DFT results

formula  space group  theory  remark  PDOS_Y-s(EF)/ΣPDOS(EF) [%]  Y d-orbital share of the PDOS at EF [%]  PDOS_Os-s(EF)/ΣPDOS(EF) [%]  Os-p fraction of the projected DOS at the Fermi energy [%]  Os d-orbital share of the PDOS at EF [%]
C14 YOs2  P63/mmc  r2SCAN meta-GGA  not checked against measurements; the lattice has imaginary phonons at 295 K in one or more functionals  2  14  2  3  80